Calculations on P on Si's site with added H near the interface of HfO2 on Si(001) (3.1 Å into the Si from interface 1, the upper (001) face of Si against HfO2) with HSE06 (remark: one site in one model; its depth differs with its charge; not checked against measurements) yield a passivation reaction energy ΔE_r (products minus reactants, H2 molecules as the atom reservoir, E_F at mid-gap of Si) of -0.48 eV.
With r2SCAN, we obtain for substitutional carbon (C_O) with additional hydrogen near the a-Al2O3/a-InGa3Zn2O8 heterointerface (d_int = 1.8 Å (in a-InGa3Zn2O8, from interface #1)) (remark: one site in one model; includes a wider rearrangement of the stack; an unsure charge correction; its depth differs with its charge; the passivant doesn't stay bonded at the defect; not checked against measurements) a passivation reaction energy at the midgap Fermi level of amorphous InGa3Zn2O8, chemical potential set by H2 molecules (negative if exothermic) of -0.69 eV.
With HISS, we obtain for Pt on Si's site with added H near the interface of SiO2 on Si(001) (3.6 Å into the Si from interface 1) (remark: one site in one model; not checked against measurements) a passivation reaction energy ΔE_r (products minus reactants, H2 molecules as the atom reservoir, E_F at mid-gap of Si) of -0.05 eV.
Calculations on a Si dangling bond (backed by two Si and one Ge, a centre of the Pb family) with added H near the interface of SiO2 on strained Si0.5Ge0.5(001), lattice-matched in-plane to Si (distance from interface 1 into the Si0.5Ge0.5: 0.9 Å) with HISS (remark: one site in one model; a lower structure may be missing; the same calculation in HSE06 missed its lab check) yield a passivation energy referenced to molecular H2 (negative = exothermic, E_F at mid-gap of Si0.5Ge0.5) of -1.23 eV.
Calculations on a V_N–2H complex near the interface of Si3N4 on the polar GaN faces (in the GaN, 6.0 Å away from interface 2 with Si3N4, nitrogen face (000-1)) with HSE06 (remark: one site in one model; its depth differs with its charge; not checked against measurements) yield a passivation energy referenced to molecular H2 (negative = exothermic, E_F at mid-gap of GaN) of 0.04 eV.
With HSE06, we obtain for substitutional nitrogen (N_O) with additional hydrogen near the a-HfO2/a-In3GaZn2O8 heterointerface (d_int = 6.4 Å (in a-In3GaZn2O8, from interface #1)) (remark: one site in one model; includes a wider rearrangement of the stack; its depth differs with its charge; the passivant doesn't stay bonded at the defect; not checked against measurements) a passivation reaction energy at the midgap Fermi level of amorphous In3GaZn2O8, chemical potential set by H2 molecules (negative if exothermic) of -1.64 eV.
Calculations on B on Si's site with added H near the interface of pseudomorphic Si0.75Ge0.25 on Si(001) (0.7 Å into the Si0.75Ge0.25 from interface 1) with HSE06 (remark: one site in one model; not checked against measurements) yield a passivation energy referenced to molecular H2 (negative = exothermic, E_F at mid-gap of Si0.75Ge0.25) of 0.68 eV.
Calculations on O vacancy decorated with 2 H atoms near the amorphous HfO2/amorphous SiO2 interface (d_int = 5.5 Å (in a-SiO2, from interface #1)) with HISS (remark: one site in one model; the passivant doesn't stay bonded at the defect; its depth differs with its charge; not checked against measurements) yield a passivation reaction energy at the midgap Fermi level of amorphous HfO2, chemical potential set by H2 molecules (negative if exothermic) of -0.13 eV.